DFT results

HCO adsorbed on C6H6-precovered Mo(110) with 1.7 C6H6 per nm², supercell area of 1.75 nm² by r2SCAN+rVV10//rev-vdW-DF2 (remark: the same calculation in rev-vdW-DF2 missed its lab check on clean surfaces) → E_f [CH4(g)/H2O(g)/H2(g) reference] 0.22 eV